r2SCAN meta-GGA gives La2IrAu in P21/m a shear modulus of 19.2 GPa, an E of 53.0 GPa, a Poisson's ratio σ of 0.38, a density of 10.6 g/cc, a bulk modulus of 72.0 GPa and an elastic anisotropy (universal index) of 0.86.
r2SCAN meta-GGA predicts that hexagonal Cr2La3C6 in P6_3/m has a Vzz at the La nucleus of 4.95 ×10²¹ V/m², an electric field gradient asymmetry η at the lanthanum nucleus of 0.44, a magnitude of the La quadrupole coupling constant of 24.7 MHz and a La NQR frequency ν_NQR (highest line) of 5.18 MHz.
r2SCAN meta-GGA predicts that orthorhombic RbScAsO4F in Pna2_1 has a mh* (∥ c) of 11 mₑ and a hole effective mass along b of 22 mₑ.
r2SCAN meta-GGA gives monoclinic ZrCu2SeS2 in C2/m a bulk modulus B0 of 52 GPa.
r2SCAN meta-GGA predicts that tetragonal GaMnRh2 in P4/mmm has a resistivity–mean free path product along the worst axis of 27.1 ×10⁻¹⁶ Ω m².
r²SCAN+rVV10 gives monoclinic Pd3SrBa7 in Cm an electron population outside the atomic regions per formula unit of 0.20.
r2SCAN meta-GGA predicts that monoclinic In3Ir2Ba2 in C2/m has an optical dielectric constant (real part, 633 nm) of -0.07 and an imaginary relative permittivity (2nk) at 633 nm of 13.
r2SCAN meta-GGA gives Ta4GeC2 in Cmcm a partial DOS of Ta 5d states at EF per eV and Ta atom of 0.50, a partial DOS of Ge 4s states at EF per eV and Ge atom of 0.011, a partial DOS of Ge 4p states at EF per eV and Ge atom of 0.11 and a partial DOS of C 2p states at EF per eV and C atom of 0.085.
r²SCAN+U predicts that monoclinic VF3 (vanadium(III) fluoride) in C2/c has a Vzz at the V nucleus of -8.10 ×10²¹ V/m², an electric field gradient asymmetry η at the vanadium nucleus of 0.27, a magnitude of the V quadrupole coupling constant of 10.2 MHz and a V NQR frequency ν_NQR (highest line) of 2.17 MHz.
r2SCAN meta-GGA gives trigonal HfGa5Y3O14 in P321 a VB1–VB2 splitting of 0.00 eV.
r2SCAN meta-GGA gives NaVS2 in R3m a bulk modulus B0 of 61 GPa.
HSE06 hybrid DFT predicts that cubic AlIrTiMg in F-43m has a calculated VBM–CBM gap of 1.62 eV.
r2SCAN meta-GGA gives Mn2Ni3Rh3 in Pmmm a total magnetic moment per atom of 0.00 μ_B/atom.
r2SCAN meta-GGA gives hexagonal Co3MnHf2 in P6_3/mmc a site-projected magnetic moment of Hf of -0.37 μB, a site-projected magnetic moment of Mn of 2.81 μB and a site-projected magnetic moment of Co of 1.30 μB.
r²SCAN+rVV10 shifted to the HSE06 gap gives C18H24N4O8S2 in P-1 a refractive index at 589 nm at 41° to the c axis of 1.54, a refractive index at 589 nm in a direction 39° from the b axis of 1.84 and a refractive index at 589 nm for light polarized at 34° to a of 1.91.
r2SCAN meta-GGA gives cubic Nb3ScBa4O12 in Im-3m a lightness (L*) of 31, an a* of -7, a color parameter b* of -14 and a CIE 1976 a,b chroma of 16.